Ge₂O₆Sn (space group C2), biaxially strained by -2.4% in the (001) plane by TPSS (remark: doubtful) -> hole mass (harmonic mean over directions) 4.081 m_e
Ba4SnZr5O15 (space group Cmmm) by r2SCAN+rVV10 -> hole mass (harmonic mean over directions) 0.877 m_e
HfO₆PbSc₂ (space group P4/mmm) by GGA-PBE (remark: doubtful) -> hole mass (harmonic mean over directions) 1.139 m_e
HfTiO4 (space group Pmc21), -0.75% biaxial strain in the (100) plane by AM05 -> hole mass (harmonic mean over directions) 3.836 m_e
ordered TlGaSe₀.₅Te₁.₅ (space group Cmmm) by GGA-PBE -> hole mass (harmonic mean over directions) 0.546 m_e, energy relative to the Fmm2 order -0.295 meV/atom
lanthanum zirconium oxide (La₂Zr₂O₇) (space group Fd-3m), uniaxial [111] strain of +0.5% by GGA-PBEsol (remark: doubtful) -> hole mass (harmonic mean over directions) 0.802 m_e
Cs2Pb2Cl3Br3 (space group P-4m2) by GGA-PBEsol -> hole mass (harmonic mean over directions) 0.155 m_e, energy relative to the Pmmm order 6.535 meV/atom
ordered Ga₀.₁₂₅Al₀.₈₇₅N (space group P3m1), biaxially strained by -0.75% in the (0001) plane by GGA-PBE -> hole mass (harmonic mean over directions) 0.771 m_e, energy relative to the unstrained cell 1.774 meV/atom, mean in-plane stress, positive in tension -3.430 GPa